When an inhibitor layer of 3-hexyne (bound by hexyne + H* → C6H11*) on TiN(111), with a full layer of O in the places of the next N, and H on one O in three (1.62 nm² cell, 0.6 molecules per nm²) is calculated with r²SCAN+rVV10, the work function is 3.48 eV.